Crystal; Case; Method; Remark; Result
DB_Si (Ge2Si back-bond configuration) near the Si0.75Ge0.25(001)/SiO2/HfO2 interface (Si0.75Ge0.25 at the in-plane lattice constant of Si); 0.6 Å into the Si0.75Ge0.25 from interface 4, the lower (001) face of Si0.75Ge0.25 against SiO2, total charge 0, reaction: Si• + HCl → Si-Cl + H; LC-ωPBE; "one path at one site in one model; the released atom ends up bonded, not free; not checked against measurements"; "energy of the initial state relative to the neutral dangling bond alone and HCl in the gas 1.32 eV; energy of the final state relative to the neutral dangling bond alone and HCl in the gas 1.08 eV; reaction energy from separated reactants to separated products 1.36 eV"
C dangling bond on a top-layer C_Si antisite back-bonded to three C atoms near the polar-face SiO2/4H-SiC interface (model 4); 0.9 Å into the 4H-SiC from interface 1, the Si face, (0001), of 4H-SiC against SiO2, total charge 0, reaction: C• + HCl → C-Cl + H; r²SCAN+rVV10; "one path at one site in one model; not checked against measurements"; "energy of the initial state relative to the neutral dangling bond alone and HCl in the gas 0.39 eV; energy of the transition state relative to the neutral dangling bond alone and HCl in the gas 1.73 eV; energy of the final state relative to the neutral dangling bond alone and HCl in the gas 1.65 eV; reaction energy from separated reactants to separated products 1.74 eV"
Si•(O₂Si) dangling bond near the Si(110)/SiO2 boundary; 1.4 Å into the amorphous SiO2 from interface 1, total charge 0, reaction: Si• + HCl → Si-Cl + H; LC-ωPBE; "one path at one site in one model; not checked against measurements"; "energy of the initial state relative to the neutral dangling bond alone and HCl in the gas 0.65 eV; energy of the transition state relative to the neutral dangling bond alone and HCl in the gas 1.53 eV; energy of the final state relative to the neutral dangling bond alone and HCl in the gas 0.46 eV; reaction energy from separated reactants to separated products 0.35 eV"